Calculated properties

Within r2SCAN, an O atom (neighbours Ga at 1.82 Å (which has 4 O), Zn at 1.95 Å (4 O), In at 2.09 Å (3 O); 2.6 Å from the defect) at an O vacancy (charge 0; the missing O was bonded to 1 In and 3 Zn; nearest metals In at 1.4 Å, Zn at 1.7 Å, Zn at 2.1 Å, Zn at 2.4 Å and Ga at 3.7 Å) in amorphous InGaZnO4 (cooled at 270 K/ps) (remark: such values missed their lab check; a learned potential made the glass; the sign means little, as η is near 1) is found to have a quadrupole coupling C_Q of ¹⁷O of -5.44 MHz and a field-gradient asymmetry η of 0.92.